DFT results

We ran TM on ordered Ti4Mo0.5W0.5Rh3 (I4/mmm) (remark: doubtful: it includes the strain energy of another functional's geometry) and found that its energy of mixing ΔE_mix (reference states: Ti4MoRh3 and Ti4WRh3, both in space group P4/mmm) is 0.764 meV/atom.